{"compound": "wurtzite GaN", "system": "interstitial Li, charge +1, C3v symmetry, local vibrational mode: the highest of 2, 2-fold degenerate, in a phonon gap", "method": "r2SCAN meta-GGA", "share of the mode's kinetic energy (on the defect's Li)": 0.37, "share of the mode's kinetic energy (on an N 1.95 Å from the defect's Li, the highest in share of 3 such)": 0.11, "share of the mode's kinetic energy (on an N 1.95 Å from the defect's Li, the 2nd highest in share of 3 such)": 0.10, "share of the mode's kinetic energy (on an N 1.95 Å from the defect's Li, the 3rd highest in share of 3 such)": 0.10, "share of the mode's kinetic energy (on a nearby N, the highest in share of 3 such)": 0.05, "share of the mode's kinetic energy (on a nearby N, the 2nd highest in share of 3 such)": 0.04}
{"compound": "monoclinic ZrO2", "space_group": "P21/c, #14", "system": "Nb substitutional on Zr neighboring interstitial H, charge +1, C1 symmetry, local vibrational mode: the highest of 2, mainly a stretch of O-H", "method": "r2SCAN meta-GGA", "share of the mode's kinetic energy (on the defect's H)": 0.94, "share of the mode's kinetic energy (on an O 0.98 Å from the defect's H)": 0.06}
{"compound": "α-quartz SiO2", "system": "C substitutional on Si neighboring interstitial Cu, charge 0, C1 symmetry, local vibrational mode: the 2nd highest of 3, mainly a stretch of O-C", "method": "r2SCAN meta-GGA", "share of the mode's kinetic energy (on the defect's C)": 0.47, "share of the mode's kinetic energy (on an O 1.29 Å from the defect's C)": 0.43, "share of the mode's kinetic energy (on an O 1.28 Å from the defect's C)": 0.03, "angle of the motion from the c axis (for the defect's C) [degrees]": 60}
{"compound": "A-type La2O3", "system": "Hf substitutional on La neighboring a Si substitutional on La, charge +2, at a 4-fold site of O, C1 but nearly Cs symmetry, local vibrational mode: the highest of 4 found about its light atoms, mainly a stretch of O-Si", "method": "r2SCAN meta-GGA", "share of the mode's kinetic energy (on the defect's Si)": 0.47, "share of the mode's kinetic energy (on an O 1.64 Å from the defect's Si)": 0.45, "share of the mode's kinetic energy (on an O 1.66 Å from the defect's Si, the higher in share of 2 such)": 0.03, "share of the mode's kinetic energy (on an O 1.66 Å from the defect's Si, the lower in share of 2 such)": 0.03, "angle of the motion from the c axis (for the defect's Si) [degrees]": 65}
{"compound": "β-Ga2O3", "system": "Zr substitutional on Ga neighboring interstitial H, charge 0, at a 6-fold site of Ga, Cs symmetry, local vibrational mode: the 3rd highest of 3", "method": "r2SCAN meta-GGA", "share of the mode's kinetic energy (on the defect's H)": 0.95}
{"compound": "α-quartz GeO2", "space_group": "P3121", "system": "P on Ge's site next to Y on Ge's site, charge 0, C1 symmetry, local vibrational mode: the 7th highest of 9, mostly of atoms other than the defect's P, in a phonon gap", "method": "r2SCAN meta-GGA", "share of the mode's kinetic energy (on an O 1.54 Å from the defect's P)": 0.28, "share of the mode's kinetic energy (on an O 1.56 Å from the defect's P, the higher in share of 2 such)": 0.19, "share of the mode's kinetic energy (on an O 1.56 Å from the defect's P, the lower in share of 2 such)": 0.14, "share of the mode's kinetic energy (on an O 1.49 Å from the defect's P)": 0.13, "share of the mode's kinetic energy (on the defect's P)": 0.08, "share of the mode's kinetic energy (on a nearby Ge)": 0.02}
{"compound": "4H-SiC", "space_group": "P63mc, #186", "system": "O substitutional on C neighboring an O substitutional on C, 4H polytype, charge -1, C1 symmetry, local vibrational mode: the only one found about its light atoms, in a phonon gap", "method": "r2SCAN meta-GGA", "share of the mode's kinetic energy (on a nearby C, the higher in share of 2 such)": 0.25, "share of the mode's kinetic energy (on the defect's O with the longer distance to its nearest Si)": 0.18, "share of the mode's kinetic energy (on a nearby C, the lower in share of 2 such)": 0.11, "share of the mode's kinetic energy (on a Si 1.75 Å from the defect's O)": 0.04, "share of the mode's kinetic energy (on the defect's O with the shorter distance to its nearest Si)": 0.04, "share of the mode's kinetic energy (on a Si 1.82 Å from the defect's O)": 0.04}
{"compound": "zinc-blende CdTe", "system": "F substitutional on Te, charge -1, C2v symmetry, local vibrational mode: the 2nd highest of 2", "method": "r2SCAN meta-GGA", "remark": "may lie within the host's longitudinal optical band", "share of the mode's kinetic energy (on the defect's F)": 0.38, "share of the mode's kinetic energy (on a Cd 2.21 Å from the defect's F, the higher in share of 2 such)": 0.18, "share of the mode's kinetic energy (on a Cd 2.21 Å from the defect's F, the lower in share of 2 such)": 0.18, "share of the mode's kinetic energy (on a nearby Cd, the higher in share of 2 such)": 0.04, "share of the mode's kinetic energy (on a nearby Cd, the lower in share of 2 such)": 0.04, "angle of the motion from a ⟨100⟩ direction (for the defect's F) [degrees]": 1}
{"compound": "bixbyite In2O3", "space_group": "Ia-3", "system": "interstitial F, charge -1, C3 symmetry, local vibrational mode: the 2nd highest of 2, mostly of atoms other than the defect's F, 2-fold degenerate, in a phonon gap", "method": "r2SCAN meta-GGA", "remark": "less sure, as it changed much in a smaller cell; may lie within the host's longitudinal optical band", "share of the mode's kinetic energy (on the defect's F)": 0.08, "share of the mode's kinetic energy (on an O 2.45 Å from the defect's F, the highest in share of 3 such)": 0.05, "share of the mode's kinetic energy (on an O 2.45 Å from the defect's F, the 2nd highest in share of 3 such)": 0.05, "share of the mode's kinetic energy (on an O 2.45 Å from the defect's F, the 3rd highest in share of 3 such)": 0.05, "share of the mode's kinetic energy (on an In 2.23 Å from the defect's F, the highest in share of 3 such)": 0.03, "share of the mode's kinetic energy (on an In 2.23 Å from the defect's F, the 2nd highest in share of 3 such)": 0.03}
{"compound": "Ge-I", "system": "substitutional Al dopant neighboring a substitutional Bi dopant, at the measured lattice, charge 0, C3v symmetry, local vibrational mode: the highest of 2, 2-fold degenerate", "method": "r2SCAN meta-GGA", "share of the mode's kinetic energy (on the defect's Al)": 0.77, "share of the mode's kinetic energy (on a Ge 2.42 Å from the defect's Al, the highest in share of 3 such)": 0.07, "share of the mode's kinetic energy (on a Ge 2.42 Å from the defect's Al, the 2nd highest in share of 3 such)": 0.07, "share of the mode's kinetic energy (on a Ge 2.42 Å from the defect's Al, the 3rd highest in share of 3 such)": 0.07}
{"compound": "2H-WS2", "space_group": "P63/mmc", "system": "vacancy of W next to interstitial H, 2H polytype, at the measured lattice, charge 0, Cs symmetry, local vibrational mode: the highest of 3, mainly a stretch of S-H", "method": "r2SCAN meta-GGA", "share of the mode's kinetic energy (on the defect's H)": 0.97, "share of the mode's kinetic energy (on an S 1.35 Å from the defect's H)": 0.03, "angle of the motion from the c axis (for the defect's H) [degrees]": 42}
{"compound": "zinc-blende GaP", "space_group": "F-43m, #216", "system": "native P interstitial, charge 0, Cs symmetry, local vibrational mode: the 2nd highest of 3 found about its light atoms", "method": "r2SCAN meta-GGA", "remark": "less sure, as it changed much with one k-point; may lie within the host's longitudinal optical band", "share of the mode's kinetic energy (on a nearby P)": 0.24, "share of the mode's kinetic energy (on the defect's P)": 0.17, "share of the mode's kinetic energy (on a P 2.10 Å from the defect's P)": 0.12, "share of the mode's kinetic energy (on a Ga 2.22 Å from the defect's P)": 0.09}